{"compound": "Zn4CdSTe4", "space_group": "I-4", "method": "r2SCAN", "volume [Å³ per atom]": 27.6}
{"compound": "Hg4BeS3Te2", "space_group": "R3m", "method": "SevenNet-l3i5 (machine-learned potential)", "lowest optical phonon at the zone centre (negative if imaginary) [cm⁻¹]": -77.72}